Calculated properties

r2SCAN meta-GGA run on monoclinic Zn2SnCd2Te5 (No. 8), Zn_{Cd}⁰ defect, relative to the pure elements, supercell of 30 atoms finished: E_f = 0.1 eV
PET-OMat-S+D3(BJ) (machine-learned potential) run on triclinic InSbSTe2 (No. 1), V_{In}⁰ defect (site 2 of 2), relative to the pure elements, supercell of 30 atoms finished: E_f = 1.9 eV
SCAN run on hexagonal Hf2CSb (No. 194), V_{Hf}⁰ defect, relative to the pure elements, supercell of 32 atoms (remark: doubtful: it includes the strain energy of another functional's geometry) finished: E_f = 3.7 eV
HSE06 hybrid DFT run on Ti4BiN2S (P-6m2), neutral Ti vacancy (site 2 of 2), 32-atom cell, from the pure elements (remark: doubtful: it includes the strain energy of another functional's geometry) finished: E_f = 1.9 eV
HSE06 hybrid DFT run on orthorhombic Co5Ge (No. 65), V_{Co}⁰ defect (site 1 of 3), Co-rich limit, 36-atom supercell (remark: doubtful: it includes the strain energy of another functional's geometry) finished: E_f = 1.2 eV
MACE-MPA-0 (machine-learned potential) run on In2Al2AsSb3 (Cm), neutral As-on-Al antisite (site 2 of 4), 48-atom cell, from the pure elements finished: E_f = 1.2 eV
MACE-MPA-0 (machine-learned potential) run on rhombohedral Ta3ZrC4 (No. 166), O_{i}⁰ defect, relative to the pure elements, supercell of 32 atoms finished: E_f = 1.5 eV
r2SCAN+rVV10 run on trigonal ordered Ta0.5Nb0.5N (No. 150), Ta_{Nb}⁰ defect (6-fold site), relative to the pure elements, supercell of 36 atoms finished: E_f = -0.1 eV
r2SCAN meta-GGA run on monoclinic Al5Ag7Y (No. 5), V_{Ag}⁰ defect (next to 5 Ag, 5 Al and 2 Y), relative to the pure elements, supercell of 26 atoms finished: E_f = 1.0 eV
HSE06 hybrid DFT run on TlRuOCl4, V_{Cl}⁰ defect in a sheet, relative to the pure elements, supercell of 28 atoms (remark: doubtful: it includes the strain energy of another functional's geometry) finished: E_f = 0.9 eV
optB88-vdW run on orthorhombic HfZnMgO4 (No. 74), Mg_{Hf}⁰ defect, relative to the pure elements, supercell of 28 atoms (remark: doubtful: it includes the strain energy of another functional's geometry) finished: E_f = 6.9 eV
DFT (PBEsol) run on tetragonal BiZr2Sc2As (No. 107), Zr_{Sc}⁰ defect (9-fold site), relative to the pure elements, supercell of 30 atoms finished: E_f = 0.2 eV
vdW-DF2 run on Cu2SnCl6, neutral Sn vacancy in a sheet, 36-atom cell, from the pure elements (remark: doubtful: it includes the strain energy of another functional's geometry) finished: E_f = 3.0 eV
DFT-LDA run on Sc2TeSe (P-6m2), neutral Se-on-Te antisite, 48-atom cell, from the pure elements (remark: doubtful: it includes the strain energy of another functional's geometry) finished: E_f = -0.6 eV
DFT (PBEsol) run on tetragonal ordered ScP0.5As0.5 (No. 123), Li_{i}⁰ defect, relative to the pure elements, supercell of 32 atoms finished: E_f = 0.6 eV
optB88-vdW run on tetragonal Rh3Hf2Y (No. 123), V_{Y}⁰ defect, relative to the pure elements, supercell of 24 atoms (remark: doubtful: it includes the strain energy of another functional's geometry) finished: E_f = 2.4 eV
r2SCAN+D4 run on In2Al4P5Sb (P3m1), neutral P-on-In antisite (next to 4 P), 36-atom cell, from the pure elements (remark: doubtful: it includes the strain energy of another functional's geometry) finished: E_f = 2.6 eV
PET-MAD-S 1.6 (machine-learned potential) run on monoclinic ordered HfS0.5Te1.5 (No. 12), V_{S}⁰ defect, relative to the pure elements, supercell of 36 atoms (remark: doubtful: it includes the strain energy of another functional's geometry) finished: E_f = 3.7 eV
vdW-DF-cx run on monoclinic BiLa4As2Se (No. 10), V_{As}⁰ defect (site 1 of 2), relative to the pure elements, supercell of 32 atoms (remark: doubtful: it includes the strain energy of another functional's geometry) finished: E_f = 4.3 eV
DFT-LDA run on rhombohedral PbSrSe2 (No. 166), O_{i}⁰ defect, relative to the pure elements, supercell of 28 atoms (remark: doubtful: it includes the strain energy of another functional's geometry) finished: E_f = -1.6 eV
DFT (PBEsol) run on CaIr2In7 (I4/mmm), neutral In vacancy (12-fold site), 30-atom cell, from the pure elements finished: E_f = 1.2 eV
DFT (PBEsol) run on tetragonal ordered LaCd0.5Zn0.5AsO (No. 115), As_{Zn}⁰ defect, relative to the pure elements, supercell of 32 atoms finished: E_f = 2.2 eV
HSE06 hybrid DFT run on BaLa2Pt (R-3m), neutral H interstitial, 28-atom cell, from the pure elements (remark: doubtful: it includes the strain energy of another functional's geometry) finished: E_f = -0.9 eV
BEEF-vdW run on orthorhombic Pt2K3O4 (No. 63), V_{K}⁰ defect (6-fold site), relative to the pure elements, supercell of 36 atoms (remark: doubtful: it includes the strain energy of another functional's geometry) finished: E_f = 2.4 eV
HSE06 hybrid DFT run on tetragonal FeTiK2O6 (No. 99), V_{Fe}⁰ defect, relative to the pure elements, supercell of 40 atoms (remark: doubtful: it includes the strain energy of another functional's geometry) finished: E_f = 4.0 eV
HSE06 hybrid DFT run on cubic AlAgYCa (No. 216), Al_{Ag}⁰ defect, relative to the pure elements, supercell of 32 atoms (remark: doubtful: it includes the strain energy of another functional's geometry) finished: E_f = -0.2 eV
r2SCAN+rVV10 run on monoclinic ordered W0.4Mo0.6S0.8Se1.2 (No. 8), S_{Se}⁰ defect (site 6 of 6), relative to the pure elements, supercell of 30 atoms (remark: doubtful: it includes the strain energy of another functional's geometry) finished: E_f = -0.5 eV
PET-OMat-S (machine-learned potential) run on monoclinic Ni8Pt3Fe (No. 10), V_{Ni}⁰ defect (site 1 of 5), relative to the pure elements, supercell of 24 atoms finished: E_f = 1.4 eV
DFT (PBEsol) run on tetragonal ordered In0.25Al0.75P (No. 115), V_{In}⁰ defect, relative to the pure elements, supercell of 64 atoms finished: E_f = 4.0 eV
r2SCAN meta-GGA run on ZnIn2SnO6 (R3), neutral In interstitial, 40-atom cell, from the pure elements (remark: doubtful) finished: E_f = 5.1 eV
PET-OMAD-S (machine-learned potential) run on tetragonal Rh2YAs2 (No. 129), V_{Rh}⁰ defect (5-fold site), relative to the pure elements, supercell of 30 atoms finished: E_f = 0.9 eV
SevenNet-l3i5 (machine-learned potential) run on Zr4Mo4CN7 (Pm), neutral N vacancy (site 1 of 7), 32-atom cell, from the pure elements finished: E_f = 2.4 eV